{"compound": "Zr", "space_group": "P63/mmc", "system": "La on Zr's site at the I2 stacking fault on (0001)", "method": "DFT-r2SCAN", "nearest-neighbor distance of La on the site nearest the fault plane [angstrom]": 3.263, "nearest-neighbor distance of La far from the fault [angstrom]": 3.282, "relaxation volume Ω_rel in the bulk-like region distant from the fault [Å^3]": 9.0}
{"compound": "La_i in amorphous Si2N2O", "system": "charge state +2, averaged over the lowest-energy site in each cell", "method": "DFT-r2SCAN", "remark": "this method missed its lab check; a learned potential made the glass; charge or spin leaves the guest in some cells; the guest binds to a flaw of the glass in some cells", "first-neighbour distance of the La atom [angstrom]": 2.25}